Calculated properties

* MnCd4Te5 (I-4, no. 82), face: (1 3 1): r²SCAN+rVV10 A({131})/A_total from the Wulff construction 0.0 %